| compound | space group | functional | result |
|---|---|---|---|
| Mn₂Ta | Fd3̄m | r2SCAN | average atomic basin volume of tantalum from Bader analysis 15.7 Å^3; average atomic basin volume of manganese from Bader analysis 12.8 Å^3 |
| Al₃GeLa₂ | Pmm2 | r2SCAN | average atomic basin volume of lanthanum from Bader analysis 24.7 Å^3; average atomic basin volume of aluminum from Bader analysis 21.8 Å^3; average atomic basin volume of germanium from Bader analysis 33.0 Å^3 |
| As₄BrLa₅ | I4/m | r2SCAN+rVV10 | average atomic basin volume of lanthanum from Bader analysis 23.5 Å^3; average atomic basin volume of arsenic from Bader analysis 35.7 Å^3; average atomic basin volume of bromine from Bader analysis 31.6 Å^3 |
| MoPd₅Pt₂ | Pbam | r2SCAN | average atomic basin volume of molybdenum from Bader analysis 12.7 Å^3; average atomic basin volume of palladium from Bader analysis 14.6 Å^3; average atomic basin volume of platinum from Bader analysis 17.0 Å^3 |
| BaCu₂EuSb₂ | P3̄m1 | r2SCAN+rVV10 | average atomic basin volume of barium from Bader analysis 28.1 Å^3; average atomic basin volume of europium from Bader analysis 20.5 Å^3; average atomic basin volume of copper from Bader analysis 19.4 Å^3; average atomic basin volume of antimony from Bader analysis 35.3 Å^3 |
| Ge₄Zr₅ | P6₃/mcm | r2SCAN | average atomic basin volume of zirconium from Bader analysis 15.6 Å^3; average atomic basin volume of germanium from Bader analysis 23.4 Å^3 |
| BaMg2In | P4/nmm | r2SCAN | average atomic basin volume of barium from Bader analysis 32.1 Å^3; average atomic basin volume of magnesium from Bader analysis 22.9 Å^3; average atomic basin volume of indium from Bader analysis 53.8 Å^3 |
| Al₂CuGa | Cmcm | r2SCAN | average atomic basin volume of copper from Bader analysis 21.6 Å^3; average atomic basin volume of gallium from Bader analysis 17.5 Å^3; average atomic basin volume of aluminum from Bader analysis 11.6 Å^3 |